Calculated properties

ωB97X-D3(BJ) gives the transition state of the gas-phase ligand exchange Cu(acac)2 + Al(C2H5)3 → Cu(C2H5)(acac) + Al(C2H5)2(acac) (doublet path, step 1 of 2; acac: acetylacetonate) a Nα − Nβ on the first reactant fragment of 0.87.
ωB97X-D3(BJ) gives the product-side complex on the gas-phase ligand-exchange pathway from RhF6 + Zn(C2H5)2 to Rh(C2H5)F5 + Zn(C2H5)F (on the quartet potential energy surface) a Nα − Nβ on the first reactant fragment of 2.13.